Computed values

crystal & case & functional & remark & result \\
\hline
La$_{2}$O$_{3}$(0001) (hexagonal phase, clean surface) & F atom (bonded to C; one of 5 alike) of intact adsorbed hexafluoroacetylacetone (enol), adsorbed at a surface density of 0.83 × 10¹⁴ per cm² & r2SCAN ΔSCF on r2SCAN+rVV10 geometries & not checked against measurements; a little less sure, as it converged slowly & core-level F 1s binding-energy shift (relative to F bonded to C in gaseous Hhfac, a weighted mean over 6 such atoms) -1.78 eV; final-state (screening) part of the F 1s shift (relative to F bonded to C in gaseous Hhfac, a weighted mean over 6 such atoms) -1.13 eV \\
gaseous HfF3 & name: hafnium trifluoride & binary-encounter-Bethe (BEB) theory on G0W0 levels//ωB97X-D3(BJ) & not checked against measurements & electron-impact ionization rate coefficient (Maxwellian electrons, kT = 2 eV) 2.5e-16 m³/s; electron-impact ionization rate coefficient (Maxwellian electrons, kT = 3 eV) 1.5e-15 m³/s; electron-impact ionization rate coefficient (Maxwellian electrons, kT = 5 eV) 8.5e-15 m³/s; electron-impact ionization rate coefficient (Maxwellian electrons, kT = 10 eV) 4.4e-14 m³/s \\